{"formula": "Bi1 O56 P16 Tl31", "sg": "P1", "xc": "r2SCAN meta-GGA", "density [g/cm³]": 7.36, "energy above competing phases [meV/atom]": 29, "cohesive energy [eV/atom]": 4.46}